DFT results

Q: What does DFT-HSE06 give for a neutral Hf-on-Ni antisite (3-fold site) in HfTi2Ni2Si3 (Pm) (32-atom cell)?
A: The mean density of states in a window of roughly ±0.4 eV centred on EF is 0.491 states/eV per atom.